Calculations on the initial uptake of RuO4 with no inhibitor on bare Ru(0001) versus 4H-SiC(0001), with one OH on each top Si atom (p$_{precursor}$ = 10 Pa) with transition-state theory on rev-vdW-DF2//r2SCAN+rVV10 (no better than guessing on published processes) (remark: this method missed its lab check on sticking probabilities; first steps on ideal surfaces, not a film's selectivity; the limits are for a further step that takes 1 s or no time; this approach missed its lab check on selectivity; uptake on Ru(0001) may be too high; uptake on hydroxylated SiC is rough) yield a lower limit of lg of the ratio of uptake rates, Ru(0001) over hydroxylated SiC, at 150 °C of 16.6, a lower limit of lg of the ratio of uptake rates, Ru(0001) over hydroxylated SiC, at 250 °C of 14.2, a lower limit of lg of the ratio of uptake rates, Ru(0001) over hydroxylated SiC, at 350 °C of 12.4, an upper limit of lg of the ratio of uptake rates, Ru(0001) over hydroxylated SiC, at 150 °C of 27.8, an upper limit of lg of the ratio of uptake rates, Ru(0001) over hydroxylated SiC, at 250 °C of 25.7 and an upper limit of lg of the ratio of uptake rates, Ru(0001) over hydroxylated SiC, at 350 °C of 24.2.